Crystal; Symmetry; Case; Functional; Remark; Result; measured
B2 strontium oxide; -; -; DFT (r2SCAN); -; "high-frequency dielectric constant 4.09; ionic contribution to the dielectric constant 49.7; real part of the refractive index 2.02; n_max − n_min 0.000; below-gap reflectance 0.114; α_e 3.62 Å³ per formula unit"; "SrO (NaCl type, Fm-3m): electronic permittivity 3.31; SrO (rock-salt, Fm-3m): refractive index 1.87 (at 589 nm)"
monoclinic CdZn2O3; Cc, monoclinic; -; DFT (r2SCAN); -; "vibrational Helmholtz free energy at 50 K 55 meV per atom; vibrational Helmholtz free energy at 100 K 52 meV per atom; vibrational Helmholtz free energy at 200 K 39 meV per atom; vibrational Helmholtz free energy at 298 K 17 meV per atom; vibrational Helmholtz free energy at 600 K -86 meV per atom; vibrational Helmholtz free energy at 1000 K -280 meV per atom"; -
monoclinic Co4MnS8; C2/m, monoclinic; T/K = 600; DFT (r2SCAN); "metallic, and in good metals electrons carry most of the heat; the lattice part leaves out scattering by electrons, so may be too high"; "phonon thermal conductivity in the a direction inside one 100 nm grain 0.95 W/m-K; lattice thermal conductivity κ_L of an individual 100 nm crystallite along the b axis 5.3 W/m-K; lattice thermal conductivity along the c axis within a single 100 nm grain 3.6 W/m-K"; -
trigonal Cu2ScAlO4; P-3m1, trigonal; -; DFT (r2SCAN); -; "Fröhlich coupling constant α for electrons 1.02; polaron binding energy E_pol (electron) 79 meV; electron polaron effective mass 0.79 m₀; hole Fröhlich parameter α_h 2.56; polaronic binding energy of a hole 206 meV; average LO phonon energy 77 meV"; -